Computed values

TaZr5C4Si2 (P-3m1)
functional: LAK
density of states within about 0.4 eV of the Fermi level: 0.269 states/eV per atom

BaPb3 (R-3m), sheared by +0.75% between the [0001] and [11-20] axes
functional: r2SCAN
density of states within about 0.4 eV of the Fermi level: 0.478 states/eV per atom
energy relative to the unstrained cell: 0.114 meV/atom
shear stress: 0.139 GPa

Ta2W3MoN6 (Amm2), +1.5% uniaxial strain along [010]
functional: PBE
density of states within about 0.4 eV of the Fermi level: 0.462 states/eV per atom
energy relative to the unstrained cell: 3.836 meV/atom
uniaxial stress, positive in tension: 7.814 GPa

MnN (I-4m2), -1.5% (001) biaxial strain
functional: PBE
density of states within about 0.4 eV of the Fermi level: 0.878 states/eV per atom
largest spin moment on one atom: 1.478 μB
energy relative to the unstrained cell: 2.179 meV/atom
mean in-plane stress, positive in tension: -2.068 GPa
lab value: unstrained MnN (θ, tetragonally distorted rocksalt, I4/mmm): ordered moment 3.3 μB (for Mn, 298 K, neutron powder diffraction)

Pt3Ir5Si4 (P3m1)
functional: r2SCAN
density of states within about 0.4 eV of the Fermi level: 0.461 states/eV per atom

B3N2Sb (C2/m)
functional: PBE+D2
density of states within about 0.4 eV of the Fermi level: 0.099 states/eV per atom

MgTi11Si8 (P4/m)
functional: optB88-vdW
density of states within about 0.4 eV of the Fermi level: 0.753 states/eV per atom

VPt3Se8 (P2/m)
functional: PBE+D3(BJ)
density of states within about 0.4 eV of the Fermi level: 0.388 states/eV per atom
spin polarisation near the Fermi level: 49.22 %
largest spin moment on one atom: 1.505 μB

TaMo5N6 (C2/m), uniaxial strain ε = +1.2% along [010]
functional: PBEsol
density of states within about 0.4 eV of the Fermi level: 0.435 states/eV per atom
energy relative to the unstrained cell: 1.959 meV/atom
uniaxial stress, positive in tension: 5.305 GPa

Mo3SnS8 (Pmm2)
functional: LDA
remark: doubtful: the average over energy may be far from the value at the Fermi level itself, and can even change the other way
density of states within about 0.4 eV of the Fermi level: 0.224 states/eV per atom

ordered Mg0.5Cd1.5SnO3 (P3m1)
functional: PBEsol
density of states within about 0.4 eV of the Fermi level: 0.147 states/eV per atom

ReMo3SSe7 (P3m1)
functional: PBE+D3(BJ)
density of states within about 0.4 eV of the Fermi level: 0.267 states/eV per atom

InB2As3 (Cmc2_1), under 16 GPa pressure
functional: LDA
density of states within about 0.4 eV of the Fermi level: 0.206 states/eV per atom

ordered NbW0.5Mo0.5S4 (Cm), -3.6% (100) biaxial strain
functional: GFN1-xTB (tight binding)
density of states within about 0.4 eV of the Fermi level: 0.622 states/eV per atom

ReMo3Se8 (Imm2)
functional: rev-vdW-DF2
density of states within about 0.4 eV of the Fermi level: 0.234 states/eV per atom

TiTaAl4 (Imma)
functional: PBEsol
density of states within about 0.4 eV of the Fermi level: 0.471 states/eV per atom